Calculated properties

With HSE06, we obtain for monoclinic YSc5InN7 in Cm a computed largest eigenvalue gap in the neighborhood of the Fermi level of 1.585 eV and a computed E_gap (HOMO-LUMO) of 1.585 eV.

Calculations on a substitutional germanium impurity (Ge_Se) in gray Se (doped with 3.7% germanium) with HSE06 yield a computed largest eigenvalue gap in the neighborhood of the Fermi level of 0.519 eV and a computed E_gap (HOMO-LUMO) of 0.053 eV. In experiments on undoped Se (P3121), the band gap is 1.85 eV (300 K).